Simulation summary

The (Cl_O + Ga_Zr) complex in baddeleyite (zirconia) (charge -1, spin 1/2, on the O site with 3 Zr at a mean 2.09 Å, about C1 symmetry, nucleus: Zr with 7 O at 2.03 to 2.32 Å, 3.97 Å from the atom with the most spin) was studied in r2SCAN on HSE06 geometries (remark: this charge is never the stable one), where its atomic spin population (Voronoi partitioning) equals 0.029 electrons.

Fe_Hf in hafnon (hafnium silicate) (charge 0, spin 3, about C1 symmetry, nucleus: Si with 4 O at 1.59 to 1.67 Å, 3.28 Å from the atom with the most spin) was studied in r2SCAN on HSE06 geometries (remark: the ground state is unsure), where its atomic spin population (Voronoi partitioning) equals -0.011 electrons.

The (Nb_Hf + Y_Hf) complex in monoclinic hafnium oxide [#14] (charge +1, spin 1/2, about C1 symmetry, nucleus: Hf with 7 O at 2.06 to 2.18 Å, 2.16 Å from the atom with the most spin) was studied in HSE06 hybrid DFT, where its atomic spin population (Voronoi partitioning) equals -0.014 electrons, its net s-electron spin within the atom's projector augmented-wave sphere equals -0.001 electrons, its PAW-sphere p spin population of the atom equals -0.001 electrons and its integrated d spin density inside the atomic PAW sphere equals -0.014 electrons.

The (F_O + Hf_Y) complex in cubic yttrium oxide [#206] (charge -2, spin 1, on the Y site with 6 O at a mean 2.28 Å, about C1 symmetry, nucleus: Y with 6 O at 2.24 to 2.39 Å, 3.79 Å from the atom with the most spin) was studied in DD-PBE0 on HSE06 geometries, where its atomic spin population (Voronoi partitioning) equals 0.137 electrons.

Au_In in zinc blende indium phosphide (charge +1, spin 3/2, about Td symmetry, nucleus: In with 4 P at 2.56 Å, 7.24 Å from the atom with the most spin, mean of 12 alike) was studied in PBEsol on HSE06 geometries (remark: the ground state is unsure; a mean over unlike nuclei or directions; not a gapped ground state in this method), where its atomic spin population (Voronoi partitioning) equals 0.003 electrons.

The (In_Ge + V_Ge) complex in diamond-cubic germanium (at the measured lattice, charge 0, spin 1/2, about C2h symmetry, nucleus: Ge with 4 Ge at 2.45 to 2.46 Å, 8.22 Å from the atom with the most spin, mean of 2 alike) was studied in r2SCAN on HSE06 geometries (remark: probably depends on the cell's size; sensitive to the k-mesh), where its atomic spin population (Voronoi partitioning) equals 0.005 electrons.

Within HSE06 hybrid DFT, the (Be_Al + Ge_Al) complex in 2H-aluminum nitride (charge -1, spin 1/2, about Cs symmetry, nucleus: Ge with 4 N at 1.95 to 2.00 Å, part of the defect and with the most spin) (remark: this charge is never the stable one) is found to have an atomic spin population (Voronoi partitioning) of 0.269 electrons, a net s-electron spin within the atom's projector augmented-wave sphere of 0.130 electrons, a PAW-sphere p spin population of the atom of 0.040 electrons and an integrated d spin density inside the atomic PAW sphere of 0.013 electrons.

Irᵢ in 4H-silicon carbide (4H polytype, charge +2, spin 1/2, about Cs symmetry, nucleus: Si with 4 C at 1.77 to 2.05 Å and 1 Ir at 2.20 Å, 2.2 Å from the atom with the most spin, mean of 2 alike) was studied in DD-PBE0 on HSE06 geometries (remark: this charge is never the stable one; sensitive to the k-mesh), where its atomic spin population (Voronoi partitioning) equals 0.035 electrons.

Within PBEsol on HSE06 geometries, La on Zr's site next to Sc on Hf's site in HfZrO4 [Pc] (polar orthorhombic phase, Hf and Zr in alternate (001) planes, charge -1, spin 1/2, about C1 symmetry, nucleus: Hf with 7 O at 2.03 to 2.26 Å, 3.98 Å from the atom with the most spin) (remark: this charge is never the stable one) is found to have an atomic spin population (Voronoi partitioning) of 0.008 electrons.

Within DD-PBE0 on HSE06 geometries, Zn_Sn in rutile tin dioxide (charge 0, spin 1, about C2v symmetry, nucleus: Sn with 6 O at 2.05 to 2.08 Å, 4.8 Å from the atom with the most spin, mean of 4 alike) (remark: a lower, rearranged state exists) is found to have an atomic spin population (Voronoi partitioning) of 0.000 electrons.

Within DD-PBE0 on HSE06 geometries, Ru_Ti in rutile titanium dioxide [#136] (charge +3, spin 1/2, about Cs symmetry, nucleus: Ti with 6 O at 1.84 to 2.11 Å, 3.09 Å from the atom with the most spin, mean of 2 alike) is found to have an atomic spin population (Voronoi partitioning) of 0.013 electrons.

Within DD-PBE0 on HSE06 geometries, Ti on B's site in BN [F-43m] (charge 0, spin 1/2, about D2d symmetry, nucleus: Ti with 4 N at 1.85 Å, part of the defect and with the most spin) is found to have an atomic spin population (Voronoi partitioning) of 0.842 electrons.